First-principles data

formula  space group  functional  net spin moment [Bohr magnetons per atom]
Zr7Sn  P4/mmm  DFT-LDA  0.00
NaHgCl  P4/nmm  r2SCAN+rVV10  0.00
(NOF2)(BF4)  Cm  optB86b-vdW  0.00
SrPt2Cd2  P4/mmm  DFT (r2SCAN)  0.00
CaPb3F8  Pm-3m  DFT (r2SCAN)  0.00
CsTa(PO4)2  P21/m  r2SCAN+rVV10  0.00
TlFeOF2  P4/mmm  DFT (r2SCAN)  0.00
Na4CdO3  Imm2  DFT (r2SCAN)  0.00